Relaxed structures from a DFT study of Si on As's site at the As core of the Lomer edge dislocation in GaAs (F-43m)

They can include metastable forms and reference structures, such as a clean host or a free molecule. Learned potentials proposed many of the starting structures, and made any amorphous part.

The defect in the dipole's cell (As279Ga280Si, charge -1), relaxed in r2SCAN:
560
Lattice="19.9079 -20.1493 -2.0116 19.9108 20.1493 1.9971 0 0 16.0337" pbc="T T T"
Ga 19.953 -17.992 -0.007
As 22.054 -16.561 -0.009
As 18.077 -16.519 -0.008
Ga 20.437 -12.25 -0.008
Ga 24.431 -12.281 -0.01
Ga 16.545 -12.161 -0.006
Ga 12.632 -11.998 -0.005
As 26.512 -10.882 -0.01
As 18.527 -10.758 -0.007
As 22.452 -10.811 -0.009
As 10.62 -10.678 -0.004
As 14.639 -10.688 -0.006
Ga 8.633 -6.676 -0.003
Ga 12.598 -6.679 -0.005
Ga 16.498 -6.569 -0.006
Ga 20.369 -6.477 -0.009
Ga 24.38 -6.467 -0.01
Ga 28.473 -6.374 -0.011
Ga 32.584 -6.375 -0.012
As 10.615 -5.363 -0.004
As 6.727 -5.224 -0.003
As 14.503 -5.226 -0.005
As 18.354 -5.039 -0.008
As 22.319 -5.027 -0.009
As 26.358 -4.974 -0.01
As 34.694 -4.973 -0.012
As 30.528 -4.851 -0.01
Ga 9.397 -1.237 -0.004
Ga 11.832 -1.239 -0.004
Ga 5.549 -0.821 -0.002
Ga 15.677 -0.823 -0.007
Ga 1.534 -0.74 -0.001
Ga 19.691 -0.742 -0.007
Ga 23.727 -0.697 -0.009
Ga 37.317 -0.698 -0.017
Ga 27.819 -0.618 -0.011
Ga 33.234 -0.603 -0.017
As 19.551 -19.403 1.994
Ga 18.279 -15.092 1.984
Ga 22.254 -15.137 1.995
As 20.325 -13.672 1.996
As 24.346 -13.735 1.995
As 16.459 -13.522 2.006
Ga 18.53 -9.365 1.996
Ga 22.455 -9.366 1.995
Ga 26.502 -9.391 1.994
Ga 30.526 -9.399 1.993
Ga 10.617 -9.337 1.999
Ga 14.627 -9.342 1.995
As 8.608 -8.018 2.001
As 12.625 -8.02 1.999
As 16.577 -7.936 1.998
As 20.47 -7.9 1.996
As 24.465 -7.928 1.994
As 28.513 -7.873 1.993
Ga 10.615 -4.03 2
Ga 6.843 -3.862 2.001
Ga 14.386 -3.865 1.999
Ga 18.16 -3.627 1.996
Ga 22.132 -3.596 1.995
Ga 26.226 -3.516 1.994
Ga 34.826 -3.512 1.992
Ga 30.541 -3.351 1.993
As 8.791 -2.512 2
As 12.439 -2.514 2
As 5.119 -2.214 2.002
As 16.11 -2.215 1.997
As 20.048 -2.149 1.996
As 24.059 -2.117 1.995
As 36.991 -2.117 1.991
As 28.225 -2.021 1.994
As 32.83 -2.012 1.993
Ga 8.184 1.912 2.002
Ga 13.048 1.911 1.999
Ga 4.057 2.102 2.003
Ga 17.179 2.099 1.997
Ga 21.191 2.147 1.996
Ga 25.129 2.207 1.996
Ga 35.867 2.252 1.99
Ga 28.795 2.677 1.994
Ga 32.319 2.695 1.992
As 10.618 3.107 2
As 6.245 3.47 2.002
As 14.992 3.467 1.999
As 19.096 3.584 1.997
As 23.067 3.637 1.996
As 26.771 3.931 1.994
Si 34.286 3.927 1.989
As 30.535 4.258 1.993
Ga 8.6 7.72 2.001
Ga 12.634 7.72 2
Ga 16.711 7.866 1.998
Ga 20.704 7.9 1.997
Ga 24.6 8.007 1.995
Ga 28.515 8.167 1.994
As 10.617 9.244 2
As 14.631 9.266 1.999
As 18.689 9.336 1.998
As 22.612 9.394 1.995
As 26.506 9.469 1.995
Ga 24.644 13.585 1.995
Ga 16.763 13.683 1.999
Ga 20.773 13.673 1.997
As 18.824 15.121 1.997
As 22.786 15.111 1.996
Ga 34.371 5.254 3.926
Ga 19.936 -18 3.997
As 22.037 -16.564 3.998
As 18.061 -16.511 3.993
Ga 24.43 -12.282 3.999
Ga 20.438 -12.25 3.998
Ga 16.548 -12.146 3.995
Ga 12.631 -11.983 3.997
As 26.511 -10.882 3.998
As 18.532 -10.752 4.004
As 22.453 -10.811 4
As 10.617 -10.673 4.006
As 14.639 -10.68 4.004
Ga 8.632 -6.676 4.004
Ga 12.598 -6.678 4.002
Ga 16.498 -6.568 4.001
Ga 20.368 -6.476 4
Ga 24.38 -6.467 3.999
Ga 28.473 -6.374 3.997
Ga 32.584 -6.374 3.997
As 10.615 -5.362 4.004
As 6.727 -5.223 4.005
As 14.503 -5.226 4.003
As 18.354 -5.038 4.001
As 22.319 -5.027 4
As 26.358 -4.973 3.998
As 34.694 -4.973 3.996
As 30.528 -4.851 3.996
Ga 9.397 -1.237 4.004
Ga 11.832 -1.239 4.004
Ga 5.549 -0.821 4.006
Ga 15.677 -0.823 4.001
Ga 1.534 -0.74 4.008
Ga 19.691 -0.742 4
Ga 23.727 -0.697 3.999
Ga 37.316 -0.697 3.999
Ga 27.819 -0.617 3.999
Ga 33.234 -0.602 4.002
As 7.748 0.53 4.005
As 13.48 0.529 4.002
As 3.675 0.696 4.006
As 17.552 0.695 4.001
As 21.583 0.745 4
As 25.618 0.817 3.999
As 35.432 0.81 3.987
As 29.276 1.34 4.001
As 31.758 1.349 3.98
Ga 10.616 4.634 4.004
Ga 6.402 4.913 4.006
Ga 14.831 4.911 4.003
Ga 18.885 5.008 4.001
Ga 22.854 5.054 4
Ga 26.686 5.306 3.997
Ga 30.542 5.576 3.983
As 8.582 6.215 4.005
As 12.652 6.214 4.004
As 16.795 6.412 4.002
As 20.814 6.476 4.001
As 24.669 6.629 3.999
As 28.525 6.832 3.997
As 32.554 6.83 4.004
Ga 14.642 10.757 4.003
Ga 18.688 10.783 4.002
Ga 22.613 10.789 4
Ga 26.517 10.814 3.999
As 16.678 12.22 4.003
As 20.672 12.248 4.001
As 24.565 12.216 3.999
As 12.631 12.275 4.004
Ga 22.978 16.525 4
Ga 19.007 16.554 4.002
As 21.091 18.001 4.001
As 19.548 -19.404 6.003
Ga 18.282 -15.1 5.999
Ga 22.25 -15.141 6.003
As 20.322 -13.673 6.003
As 24.343 -13.736 6.003
As 16.472 -13.518 6.005
Ga 18.532 -9.361 6.006
Ga 22.454 -9.366 6.003
Ga 26.501 -9.392 6.002
Ga 30.526 -9.4 6.001
Ga 10.615 -9.332 6.008
Ga 14.627 -9.336 6.006
As 8.606 -8.015 6.01
As 12.624 -8.017 6.008
As 16.578 -7.933 6.007
As 20.471 -7.897 6.006
As 24.465 -7.927 6.003
As 28.513 -7.873 6.002
Ga 10.614 -4.03 6.008
Ga 6.843 -3.862 6.009
Ga 14.386 -3.864 6.007
Ga 18.161 -3.626 6.005
Ga 22.133 -3.595 6.003
Ga 26.226 -3.517 6.003
Ga 34.828 -3.517 6.002
Ga 30.536 -3.357 6.002
As 8.79 -2.512 6.008
As 12.439 -2.513 6.008
As 5.118 -2.214 6.011
As 16.11 -2.214 6.005
As 20.049 -2.148 6.005
As 24.06 -2.116 6.003
As 36.992 -2.124 6.001
As 28.226 -2.023 6.002
As 32.827 -2.022 5.999
Ga 8.178 1.911 6.01
Ga 13.048 1.911 6.007
Ga 4.046 2.1 6.011
Ga 17.179 2.098 6.005
Ga 21.193 2.147 6.004
Ga 25.132 2.206 6.003
Ga 35.9 2.208 5.987
Ga 28.795 2.683 5.999
Ga 32.266 2.679 5.985
As 10.615 3.107 6.008
As 6.237 3.469 6.01
As 14.992 3.467 6.007
As 19.097 3.584 6.006
As 23.069 3.637 6.005
As 26.771 3.933 6.002
As 34.278 3.949 5.991
As 30.529 4.277 5.994
Ga 8.6 7.72 6.009
Ga 12.634 7.72 6.008
Ga 16.71 7.866 6.007
Ga 20.704 7.9 6.005
Ga 24.6 8.007 6.003
Ga 28.516 8.167 5.999
As 10.617 9.244 6.009
As 14.631 9.266 6.008
As 18.689 9.336 6.006
As 22.612 9.395 6.004
As 26.507 9.469 6.003
Ga 24.644 13.585 6.003
Ga 16.763 13.683 6.007
Ga 20.773 13.673 6.006
As 18.824 15.121 6.006
As 22.786 15.111 6.005
Ga 19.939 -18.004 8.009
As 22.037 -16.564 8.008
As 18.065 -16.511 8.009
Ga 20.435 -12.252 8.009
Ga 24.428 -12.283 8.007
Ga 16.544 -12.147 8.011
Ga 12.631 -11.984 8.012
As 26.51 -10.883 8.006
As 18.529 -10.754 8.01
As 22.45 -10.812 8.007
As 10.617 -10.673 8.013
As 14.638 -10.68 8.011
Ga 8.631 -6.673 8.014
Ga 12.597 -6.675 8.012
Ga 16.498 -6.565 8.011
Ga 20.37 -6.474 8.008
Ga 24.38 -6.467 8.007
Ga 28.472 -6.376 8.006
Ga 32.583 -6.377 8.005
As 10.614 -5.361 8.013
As 6.726 -5.222 8.014
As 14.503 -5.224 8.012
As 18.355 -5.037 8.009
As 22.32 -5.025 8.008
As 26.359 -4.974 8.007
As 34.693 -4.976 8.005
As 30.527 -4.855 8.005
Ga 9.396 -1.237 8.012
Ga 11.831 -1.238 8.013
Ga 5.547 -0.821 8.015
Ga 15.678 -0.823 8.01
Ga 1.532 -0.741 8.015
Ga 19.693 -0.742 8.009
Ga 23.732 -0.697 8.007
Ga 37.315 -0.698 8.001
Ga 27.827 -0.618 8.006
Ga 33.23 -0.618 8.004
As 7.747 0.529 8.014
As 13.48 0.529 8.011
As 3.672 0.695 8.015
As 17.554 0.695 8.009
As 21.587 0.745 8.008
As 25.625 0.818 8.008
As 35.424 0.818 8
As 29.286 1.346 8.005
As 31.772 1.349 8
Ga 10.615 4.634 8.013
Ga 6.398 4.912 8.014
Ga 14.831 4.91 8.011
Ga 18.885 5.008 8.01
Ga 22.854 5.053 8.009
Ga 26.684 5.306 8.006
Ga 34.371 5.295 7.999
Ga 30.532 5.572 7.999
As 8.58 6.214 8.013
As 12.651 6.214 8.012
As 16.795 6.412 8.011
As 20.815 6.476 8.009
As 24.668 6.63 8.008
As 28.521 6.835 8.005
As 32.539 6.836 8.004
Ga 14.642 10.757 8.012
Ga 18.688 10.782 8.011
Ga 22.613 10.789 8.008
Ga 26.517 10.815 8.007
As 16.678 12.22 8.011
As 20.672 12.248 8.01
As 24.565 12.216 8.007
As 12.631 12.275 8.012
Ga 22.978 16.525 8.009
Ga 19.009 16.551 8.013
As 21.09 18 8.009
As 19.548 -19.404 10.015
Ga 18.282 -15.1 10.019
Ga 22.25 -15.141 10.014
As 20.322 -13.673 10.014
As 24.343 -13.736 10.012
As 16.472 -13.518 10.017
Ga 18.532 -9.36 10.014
Ga 22.454 -9.366 10.011
Ga 26.501 -9.392 10.01
Ga 10.615 -9.332 10.017
Ga 14.627 -9.336 10.017
As 8.606 -8.015 10.017
As 12.624 -8.017 10.015
As 16.578 -7.933 10.014
As 20.471 -7.897 10.012
As 24.464 -7.928 10.011
As 28.512 -7.875 10.01
Ga 10.614 -4.029 10.017
Ga 6.842 -3.862 10.018
Ga 14.386 -3.864 10.017
Ga 18.161 -3.625 10.014
Ga 22.133 -3.594 10.013
Ga 26.226 -3.517 10.011
Ga 34.827 -3.519 10.009
Ga 30.533 -3.36 10.01
As 8.79 -2.511 10.017
As 12.439 -2.513 10.017
As 5.117 -2.214 10.02
As 16.11 -2.214 10.014
As 20.049 -2.148 10.014
As 24.061 -2.116 10.012
As 36.989 -2.118 10.007
As 28.227 -2.022 10.011
As 32.826 -2.023 10.009
Ga 8.177 1.911 10.018
Ga 13.048 1.91 10.015
Ga 4.045 2.099 10.02
Ga 17.18 2.098 10.014
Ga 21.194 2.146 10.013
Ga 25.134 2.206 10.013
Ga 35.914 2.202 10.006
Ga 28.798 2.682 10.01
Ga 32.261 2.679 10.009
As 10.615 3.107 10.017
As 6.236 3.469 10.018
As 14.992 3.467 10.015
As 19.098 3.584 10.014
As 23.071 3.637 10.013
As 26.774 3.933 10.011
As 34.28 3.934 10.009
As 30.529 4.279 10.01
Ga 8.599 7.72 10.018
Ga 12.633 7.719 10.016
Ga 16.71 7.866 10.015
Ga 20.704 7.899 10.013
Ga 24.6 8.007 10.012
Ga 28.515 8.167 10.011
As 10.616 9.243 10.017
As 14.63 9.265 10.016
As 18.689 9.335 10.015
As 22.612 9.394 10.012
As 26.507 9.469 10.011
Ga 24.644 13.585 10.012
Ga 16.764 13.68 10.016
Ga 20.773 13.671 10.015
As 18.824 15.118 10.016
As 22.785 15.11 10.013
Ga 19.937 -18 12.021
As 22.037 -16.564 12.018
As 18.062 -16.511 12.025
Ga 24.43 -12.282 12.016
Ga 20.438 -12.25 12.019
Ga 16.548 -12.146 12.026
Ga 12.63 -11.983 12.027
As 26.511 -10.882 12.015
As 18.532 -10.751 12.016
As 22.453 -10.811 12.015
As 10.616 -10.672 12.019
As 14.639 -10.681 12.018
Ga 8.633 -6.676 12.023
Ga 12.598 -6.678 12.021
Ga 16.498 -6.567 12.02
Ga 20.369 -6.476 12.017
Ga 24.38 -6.467 12.015
Ga 28.472 -6.376 12.014
Ga 32.583 -6.377 12.013
As 10.615 -5.362 12.021
As 6.727 -5.224 12.022
As 14.503 -5.226 12.02
As 18.355 -5.038 12.018
As 22.319 -5.027 12.016
As 26.358 -4.974 12.014
As 34.693 -4.976 12.013
As 30.527 -4.854 12.014
Ga 9.397 -1.237 12.021
Ga 11.832 -1.238 12.021
Ga 5.547 -0.821 12.024
Ga 15.678 -0.823 12.019
Ga 1.532 -0.741 12.025
Ga 19.693 -0.742 12.018
Ga 23.732 -0.697 12.017
Ga 37.315 -0.698 12.013
Ga 27.827 -0.618 12.016
Ga 33.229 -0.618 12.014
As 7.747 0.529 12.023
As 13.48 0.529 12.02
As 3.672 0.695 12.025
As 17.554 0.695 12.018
As 21.587 0.745 12.017
As 25.625 0.818 12.017
As 35.424 0.818 12.013
As 29.286 1.346 12.015
As 31.772 1.349 12.018
Ga 10.615 4.634 12.021
Ga 6.398 4.912 12.023
Ga 14.83 4.91 12.02
Ga 18.885 5.008 12.018
Ga 22.854 5.053 12.017
Ga 26.684 5.305 12.016
Ga 34.371 5.295 12.018
Ga 30.532 5.573 12.02
As 8.58 6.214 12.022
As 12.651 6.214 12.021
As 16.795 6.412 12.019
As 20.815 6.476 12.018
As 24.668 6.63 12.016
As 28.521 6.835 12.016
As 32.538 6.837 12.015
Ga 10.618 10.749 12.021
Ga 14.642 10.756 12.02
Ga 18.688 10.781 12.019
Ga 22.614 10.787 12.017
Ga 26.517 10.814 12.016
As 16.678 12.218 12.02
As 20.673 12.246 12.018
As 24.565 12.215 12.016
As 12.631 12.273 12.021
Ga 22.978 16.524 12.017
Ga 19.007 16.553 12.019
As 21.089 18.001 12.017
As 19.551 -19.403 14.025
Ga 18.279 -15.092 14.035
Ga 22.254 -15.137 14.022
As 20.325 -13.671 14.021
As 24.347 -13.735 14.019
As 16.46 -13.522 14.015
Ga 18.53 -9.365 14.024
Ga 22.455 -9.367 14.02
Ga 26.502 -9.392 14.019
Ga 30.526 -9.4 14.018
Ga 10.616 -9.336 14.027
Ga 14.627 -9.342 14.027
As 8.608 -8.018 14.026
As 12.625 -8.02 14.024
As 16.577 -7.936 14.023
As 20.47 -7.9 14.021
As 24.465 -7.928 14.019
As 28.513 -7.874 14.019
Ga 10.615 -4.03 14.025
Ga 6.843 -3.862 14.026
Ga 14.386 -3.865 14.025
Ga 18.161 -3.626 14.022
Ga 22.132 -3.595 14.02
Ga 26.226 -3.517 14.019
Ga 34.828 -3.517 14.016
Ga 30.535 -3.357 14.017
As 8.791 -2.512 14.025
As 12.439 -2.514 14.025
As 5.118 -2.214 14.028
As 16.11 -2.215 14.023
As 20.048 -2.148 14.022
As 24.06 -2.117 14.021
As 36.992 -2.124 14.014
As 28.226 -2.023 14.02
As 32.827 -2.022 14.019
Ga 8.178 1.911 14.027
Ga 13.048 1.911 14.024
Ga 4.046 2.1 14.03
Ga 17.179 2.098 14.022
Ga 21.193 2.147 14.021
Ga 25.133 2.207 14.022
Ga 35.902 2.207 14.025
Ga 28.796 2.683 14.021
Ga 32.265 2.679 14.033
As 10.615 3.108 14.025
As 6.237 3.469 14.027
As 14.992 3.467 14.024
As 19.097 3.584 14.022
As 23.069 3.637 14.022
As 26.772 3.934 14.019
As 34.277 3.946 14.024
As 30.529 4.278 14.025
Ga 8.6 7.72 14.026
Ga 12.634 7.719 14.025
Ga 16.711 7.866 14.023
Ga 20.704 7.899 14.022
Ga 24.6 8.006 14.021
Ga 28.516 8.167 14.022
As 10.617 9.244 14.025
As 14.631 9.265 14.024
As 18.689 9.335 14.023
As 22.612 9.394 14.021
As 26.507 9.469 14.02
Ga 24.644 13.585 14.02
Ga 16.764 13.68 14.023
Ga 20.774 13.671 14.021
As 18.824 15.118 14.021
As 22.786 15.11 14.021
As 7.749 0.53 16.032
As 13.48 0.529 16.028
As 3.675 0.696 16.034
As 17.552 0.695 16.026
As 21.583 0.745 16.026
As 25.618 0.816 16.026
As 35.433 0.81 16.026
As 29.276 1.341 16.02
As 31.758 1.349 16.038
Ga 10.616 4.634 16.03
Ga 6.402 4.913 16.031
Ga 14.831 4.91 16.028
Ga 18.885 5.008 16.027
Ga 22.854 5.054 16.026
Ga 26.686 5.305 16.026
Ga 30.542 5.576 16.036
As 8.582 6.215 16.03
As 12.652 6.214 16.029
As 16.795 6.412 16.028
As 20.814 6.476 16.026
As 24.669 6.629 16.024
As 28.525 6.832 16.024
As 32.554 6.83 16.014
Ga 14.642 10.757 16.028
Ga 18.688 10.782 16.027
Ga 22.613 10.788 16.025
Ga 26.517 10.814 16.024
As 16.678 12.22 16.028
As 20.672 12.248 16.026
As 24.565 12.216 16.024
As 12.631 12.275 16.029
Ga 22.979 16.524 16.025
Ga 19.009 16.551 16.024
As 21.091 18 16.026
Ga 34.372 5.255 16.086
